Computed values

| Compound | System | Functional | Remark | Result |
|---|---|---|---|---|
| SiH$_{3}$(NiPr$_{2}$) on the clean rutile TiO$_{2}$(110) surface | non-dissociative adsorption, θ = 0.87 nm⁻² | r2SCAN+rVV10 | at best metastable, as a reacted form is lower in r2SCAN+rVV10 | shortest bond length between an H atom of the adsorbate and an Ti atom of the surface 2.02 angstrom; largest change in silicon-hydrogen bond length on adsorption 0.033 angstrom; largest change in silicon-nitrogen bond length on adsorption -0.017 angstrom |
| the gas-phase oxidative addition Cu(hfac) + H2O → CuH(hfac)(OH) | hfac: hexafluoroacetylacetonate | transition-state theory with Eckart tunneling on r2SCAN-D4//ωB97X-D3(BJ) | the same calculation in ωB97M-V missed its lab check on rates; in ωB97M-V at 300 °C it's limited by the product's own Gibbs energy, so only an upper bound; a species has a lower, rearranged form; may be far slower at low pressure | log10 k$_{HPL}$ at 100 °C (k in cm³/molecule/s) -19.7; log10 k$_{HPL}$ at 200 °C (k in cm³/molecule/s) -18.4; log10 k$_{HPL}$ at 300 °C (k in cm³/molecule/s) -17.5; log10 k$_{HPL}$ at 400 °C (k in cm³/molecule/s) -16.8 |
| N on O's site near the interface of amorphous Al2O3 on amorphous InGaZn4O7 | 1.0 Å into the amorphous InGaZn4O7 from interface 1, at a site bonded to 1 Al + 2 Ga + 1 Zn | TASK | one site in one model; one charge is only metastable; the glass itself may hold the carrier; includes a wider rearrangement of the stack; the same calculation in HSE06 missed its lab check | trap energy E$_{T}$ − E$_{V}$ for the +1/0 transition, with respect to the a-InGaZn$_{4}$O$_{7}$ valence band -0.33 eV |
| a-Si:H supercell of composition H$_{12}$Si$_{108}$ (hydrogen atomic fraction 10%) | reaction Si-Si + HCl → Si-Cl + H-Si of one molecule with one Si-Si bond, at one representative 2.41 Å bond, attacked Si coordinated to 4 Si, leaving Si coordinated to 4 Si at 90°, 107° and 118° to that bond | r2SCAN on r2SCAN+rVV10 geometries | not checked against measurements; a learned potential made the glass; some cells of the glass have a lower form | insertion energy of the intact molecule from the gas phase to a site beside the bond in the empty glass 0.63 eV |
| pristine W(110) | C atom (bonded to 2 H and 2 C) of intact adsorbed Si(nPr)Cl3, adsorbate coverage of 0.88 per nm² | r2SCAN on r2SCAN+rVV10 geometries | at best metastable, as a reacted form is lower | Bader effective charge of carbon in the ground state 0.06 e; atoms-in-molecules (AIM) charge on C with the core vacancy present and its charge counted -1.06 e; adsorbate Bader electron gain in the core-hole state (overstates charge transfer) 0.37 |
| amorphous Ga-Zn oxide (Ga:Zn = 5:1) | Ga atom (bonded to 5 O; 3.58 Å from the defect) at interstitial H (charge +1; as a hydroxyl; nearest metals Ga at 2.5 Å, Ga at 2.6 Å, Ga at 2.6 Å, Ga at 2.7 Å and Ga at 3.3 Å) | r2SCAN | not checked against measurements; a learned potential made the glass; includes a lasting rearrangement of the glass; without the cell's charged background, about 0.2 eV higher per unit of positive charge; with the core hole its sign may differ | initial-state ΔBE(Ga 1s) vs. the Ga mean in the defect-free film 0.29 eV; initial-state contribution to the Ga 1s binding energy shift, referenced to the same atom with no defect present -0.05 eV |
| the aqueous equilibrium [Hf(OH)2(H2O)6]²⁺ + C2H5NO2 ⇌ [Hf(C2H4NO2)(OH)(H2O)4]²⁺ + 3 H2O | ligand, in any protonation state: acetohydroxamate | LC-ωPBE-D3(BJ)/SMD//B3LYP-D4 with no outer waters | not checked against measurements, and ωB97M-V/SMD's mean absolute error on binding constants is 9.3 log units | logarithmic equilibrium constant log K at 25 °C 14.0 |
| bare monoclinic HfO2(-111) | surface Hf atom (bonded to 6 O, and to Cl of the adsorbate; 1.3 Å below the adsorbate-free surface's top heavy atom; one of 3 alike) beside reacted SOCl2 (split into ClOS (on Hf and O) and Cl (on Hf)), coverage 0.76 per nm² | r2SCAN on r2SCAN+rVV10 geometries | other products may be lower | Bader effective charge of hafnium in the ground state 2.62 e; atoms-in-molecules (AIM) charge on Hf with the core vacancy present and its charge counted 2.74 e; initial-state Hf 4f7/2 CLS range over like atoms (max − min) 0.51 eV |